Simulation summary

At the r2SCAN level, CaS3 [Aea2] shows a conduction-band effective mass of 0.74 m_e.
According to PBEsol, Cd2HgZnTe4 [Pm] has a conduction-band effective mass of 0.04 m_e.
According to r²SCAN+D3(BJ), Y2OS2 [Ibam] has a conduction-band effective mass of 0.41 m_e.
According to r²SCAN+D3(BJ), ZrGeO4 [I4_1/amd] has a conduction-band effective mass of 0.67 m_e.
At the LDA level, Rb2NaInBr4 [P2/m] shows a conduction-band effective mass of 0.58 m_e.
At the PBEsol level, Ba3Ca3Bi2SbH3 [R32] shows a conduction-band effective mass of 0.28 m_e.
At the PBEsol level, Cs2SrMnBr6 [P-3m1] shows a conduction-band effective mass of 2.05 m_e.
According to r²SCAN+D3(BJ)-ATM, KAlGeO4 [I-4] has a conduction-band effective mass of 0.48 m_e.
According to SCAN, HfAuAl [F-43m] has a conduction-band effective mass of 0.38 m_e.
According to HSE06, LaY2O4I [P4/mmm] has a conduction-band effective mass of 0.76 m_e.
According to mTASK, ZrTi2S3H3Br3 [Cm] (remark: doubtful) has a conduction-band effective mass of 1.76 m_e.
At the r2SCAN level, ZnAgRhH6 [F-43m] shows a conduction-band effective mass of 0.60 m_e.